Calculated properties

crystal  symmetry  functional  result
triclinic barium iron tin fluoride BaFeSn2F8  No. 2  r2SCAN+U  mean force-constant self-term for Ba 84 N/m; mean force-constant self-term for Fe 165 N/m; mean force-constant self-term for Sn 183 N/m; mean force-constant self-term for F 75 N/m
monoclinic indium gallium oxide In7GaO12  No. 15  r²SCAN  mean force-constant self-term for In 269 N/m; mean force-constant self-term for Ga 208 N/m; mean force-constant self-term for O 192 N/m
Ba2ScGaO5  Imma  r²SCAN  mean force-constant self-term for Ba 116 N/m; mean force-constant self-term for Sc 215 N/m; mean force-constant self-term for Ga 378 N/m; mean force-constant self-term for O 163 N/m
rhombohedral As6O24SrTi4  No. 148  r²SCAN  mean force-constant self-term for Sr 96 N/m; mean force-constant self-term for Ti 359 N/m; mean force-constant self-term for As 774 N/m; mean force-constant self-term for O 276 N/m
cubic scandium tin boride Sc3SnB  No. 221  r²SCAN  mean force-constant self-term for Sc 126 N/m; mean force-constant self-term for Sn 73 N/m; mean force-constant self-term for B 177 N/m
monoclinic lithium erbium oxide LiErO2  No. 14  r²SCAN  mean force-constant self-term for Li 68 N/m; mean force-constant self-term for Er 284 N/m; mean force-constant self-term for O 171 N/m
B8 aluminum arsenide  -  r²SCAN  mean force-constant self-term for Al 85 N/m; mean force-constant self-term for As 122 N/m
orthorhombic manganese indium gallium oxide MnInGaO4  No. 74  r2SCAN+U  mean force-constant self-term for Mn 149 N/m; mean force-constant self-term for In 285 N/m; mean force-constant self-term for Ga 292 N/m; mean force-constant self-term for O 191 N/m
monoclinic Rb-Mg-Cd-Pb compound Rb4MgCdPb2  No. 12  r²SCAN  mean force-constant self-term for Rb 17 N/m; mean force-constant self-term for Mg 47 N/m; mean force-constant self-term for Cd 49 N/m; mean force-constant self-term for Pb 54 N/m
B2 IrSc  -  r²SCAN  mean force-constant self-term for Sc 169 N/m; mean force-constant self-term for Ir 167 N/m
β-lithium sulphate  -  r²SCAN  mean force-constant self-term for Li 73 N/m; mean force-constant self-term for S 1285 N/m; mean force-constant self-term for O 375 N/m
Ba3In2O6  I4/mmm  r²SCAN  mean force-constant self-term for Ba 97 N/m; mean force-constant self-term for In 283 N/m; mean force-constant self-term for O 124 N/m
monoclinic LiNiO8Rb5Si2  No. 15  r2SCAN+U  mean force-constant self-term for Rb 42 N/m; mean force-constant self-term for Li 96 N/m; mean force-constant self-term for Ni 337 N/m; mean force-constant self-term for Si 729 N/m; mean force-constant self-term for O 254 N/m
monoclinic GeNaO5Ta  No. 15  r²SCAN  mean force-constant self-term for Na 40 N/m; mean force-constant self-term for Ge 586 N/m; mean force-constant self-term for Ta 506 N/m; mean force-constant self-term for O 260 N/m
AlSiAsS  P3m1  r2SCAN+rVV10  mean force-constant self-term for Al 178 N/m; mean force-constant self-term for Si 218 N/m; mean force-constant self-term for As 176 N/m; mean force-constant self-term for S 147 N/m
triclinic As2CuFe2H2O10  No. 2  r2SCAN+U  mean force-constant self-term for Cu 230 N/m; mean force-constant self-term for Fe 261 N/m; mean force-constant self-term for H 265 N/m; mean force-constant self-term for As 753 N/m; mean force-constant self-term for O 296 N/m